Simulation summary

When Sc substituting for K in rhombohedral KNbO3 in R3m (1 in 7) is calculated with DFT (r2SCAN) (remark: doubtful: the result may have an error that comes from the set-up or the analysis), the mean dopant–neighbour distance over the 12 closest atoms is 2.724 Å.
When the (110) surface of cubic CrMn₂Ni in Fm-3m, cubic (6.0 Å thin film) is calculated with DFT (PBEsol) (remark: doubtful), the work function Φ is 4.85 eV.
We ran DFT (r2SCAN) on Y_Ba in hexagonal BaAuSb in P6₃/mmc, hexagonal (site fraction 1/8) and found that its cell parameter a is 4.784 Å, its c is 9.175 Å, its mean dopant–neighbour distance over the 12 closest atoms is 3.492 Å and its lattice volume change on a per-atom basis is -3.251 %.
We ran hybrid DFT (HSE06) on rhombohedral Ti₅Pt₅Ge₃Si₂ in R3m, rhombohedral and found that its calculated largest spacing between adjacent energy levels near the Fermi level is 1.661 eV and its calculated gap between the highest occupied and lowest unoccupied levels is 1.661 eV.
We ran hybrid DFT (HSE06) on the (001) surface of orthorhombic PdAu₂Al₆ in Immm, orthorhombic (12.6 Å thin film) and found that its mean density of states in a window of roughly ±0.2 eV centred on E_F is 0.332 states/eV per atom.
We ran r2SCAN+D3(BJ) on a sheet of MoReS3Te in Pm (1 layer) (remark: doubtful) and found that its work function Φ is 3.91 eV.
We ran BEEF-vdW on Mo_Ga (site 2 of 2) in monoclinic CaGa₄O₇ in C2/c, monoclinic (site fraction 1/16) (remark: doubtful: differences from other cells or methods may come from unequal k-meshes, smearings or other settings) and found that its largest local magnetic moment (spin contribution) is 0.923 μB.
When the (100) surface of Cu2GeSe3 in Cmc21 (5.8 Å film) is calculated with hybrid DFT (HSE06), the VBM depth below vacuum is 5.76 eV.
When In_Si in monoclinic Hf₃Ni₄Ge₂Si₂ in C2/m, monoclinic (site fraction 1/6) is calculated with r2SCAN+SOC, the mean density of states in a window of roughly ±0.4 eV centred on E_F is 0.376 states/eV per atom.
We ran r2SCAN+rVV10 on the (100) surface of tetragonal BeCd₃S₄ in I-42m, tetragonal (11.2 Å thin film) and found that its electron affinity χ is 5.29 eV.
When orthorhombic CsK₂Au₂ in Cmc2₁, orthorhombic is calculated with r2SCAN+SOC, the calculated band-gap energy is 0.00 eV.
When trigonal MgAcReO₆ in P312, trigonal is calculated with DFT (r2SCAN), the formation energy per atom is -2.63 eV per atom.
When the (111) surface of cubic CrIr₃ in Pm-3m, cubic (4.4 Å thin film) is calculated with hybrid DFT (HSE06), the net magnetization is 0.52 μB/atom.
When a neutral Cu vacancy in PtPd6Cu in Fm-3m (32-atom cell, from the pure elements) is calculated with DFT-LDA (remark: doubtful: it includes the strain energy of another functional's geometry), the defect formation enthalpy ΔH_f is 1.63 eV.
We ran PET-MAD-S 1.6 (machine-learned potential) on Ge_Sn (site 5 of 5) in rhombohedral Zr₄NbNi₅Sn₅ in R3m, rhombohedral (site fraction 1/15) and found that its substitution energy is -0.10 eV.
We ran DFT (r2SCAN) on Pb8Sn2S8TeSe in Amm2 and found that its formation energy per atom is -0.60 eV per atom.
We ran DFT (PBEsol) on the (100) surface of zircon GdVO₄ (10.8 Å thin film) and found that its largest local magnetic moment (spin contribution) is 6.872 μB.
When hexagonal Ca₃Sb₂P in P6₃, hexagonal is calculated with DFT (PBEsol), the formation energy per atom is -0.94 eV per atom.
We ran DFT (PBEsol) on V_In⁰ (site 3 of 5) in monoclinic In₅Ga₂P₃As₄ in Cm, monoclinic (42-site supercell, all Δμ = 0 relative to the elemental phases) (remark: doubtful) and found that its defect formation enthalpy ΔH_f is 3.60 eV.
When tetragonal Pd₂₃SiIn₈ in I-4m2, tetragonal is calculated with DFT (r2SCAN), the cell parameter a is 8.176 Å and the c is 15.34 Å.
When Al_Co in cubic HfCo₄Ag in F-43m, cubic (site fraction 1/16) is calculated with DFT (r2SCAN), the mean density of states in a window of roughly ±0.4 eV centred on E_F is 0.833 states/eV per atom, the spin polarization near the Fermi level is -49.29 %, the net μ_spin per cell is 21.87 μB and the largest local magnetic moment (spin contribution) is 1.796 μB.
When Ba4SiGeTe8 in Pm is calculated with GAM, the reciprocal of the direction-averaged inverse hole effective mass is 0.468 m₀ and the mixing energy relative to Ba₂SiTe₄ and Ba₂GeTe₄ in the P21/m structure is 0.646 meV per atom.
When the (001) surface of tetragonal YbNi₄As₂ in P4₂/mnm, tetragonal (3.7 Å thin film) is calculated with hybrid DFT (HSE06) (remark: doubtful: it includes the strain energy of another functional's geometry), the surface energy γ is 1.43 J/m^2.
We ran DFT (r2SCAN) on V_Mo⁰ (site 3 of 3) in a sheet of NbMo₃S₈ (36-site supercell) and found that its work function Φ is 6.04 eV.